First-principles data

According to SevenNet-l3i5+D3(BJ) (machine-learned potential), KAgN2O4 (Cm) has a frequency of the lowest Γ-point optical mode (negative values denote imaginary frequencies) of 28.42 cm⁻¹.